- zinc monoxide, iridium substitutional on zinc, charge 0, spin 3/2, about C3v symmetry: PBEsol on HSE06 geometries total iridium spin population 2.06 electrons, total oxygen spin population 0.78 electrons, total zinc spin population 0.16 electrons